Calculated properties

crystal  space group  case  functional  remark  result
TiSi  Pnma  Br migration by the interstitial mechanism, at rest Br takes a site of Si and pushes that atom out, at the highest saddle for diffusion in three dimensions, Br next to 6 Ti and 4 Si, host Si displaced off the lattice sites  r²SCAN  -  Bader charge of Br -0.89 e; Bader volume of Br 19.2 Å³
clean Ir(111)  -  Br atom (bonded to Ti, and to Ir of the surface; one of 3 alike) of intact adsorbed TiBr4, coverage 0.98 per nm²  r²SCAN on r²SCAN+rVV10 geometries  -  Bader charge of Br (ground state) -0.39 e; Bader charge of Br (with the core hole, counting its charge) 0.05 e; adsorbate's gain of Bader electrons with the core hole (which overstates the charge transfer) 0.68; range of the initial-state Br 3d5/2 shifts over the like atoms (highest less lowest) 0.10 eV
bare 4H-SiC(11-20)  -  Br atom (bonded to Si of the surface) of reacted HBr (split into Br (on Si) and H (on C)), coverage 0.93 per nm²  r²SCAN on r²SCAN+rVV10 geometries  other products may be lower  Bader charge of Br (ground state) -0.71 e; Bader charge of Br (with the core hole, counting its charge) 0.03 e; adsorbate's gain of Bader electrons with the core hole (which overstates the charge transfer) 0.26
pristine TiN (100) facet  -  Br atom (in Br3Si; bonded to Si) of reacted SiBr4 (split into Br3Si (on Ti) and Br (on Ti)), coverage 0.86 per nm²  r²SCAN on r²SCAN+rVV10 geometries  other products may be lower  Bader charge of Br (ground state) -0.66 e